Calculations on Cd(OH)(H$_{2}$O)$_{2}$-SeH(aq) (before reaction begins at the bond denoted by the dash) with ωB97M-V/SMD//B3LYP-D4 yield a Wiberg bond index (WBI) for the Cd-Se bond to the departing group of 0.45, an IAO net charge q(Cd) of the central atom of 1.43 e, a leaving-selenium IAO charge of -0.75 e, a HOMO energy level (E$_{HOMO}$) of -8.669 eV and a lowest virtual orbital energy ε$_{L}$ (possibly a diffuse state) of 0.510 eV.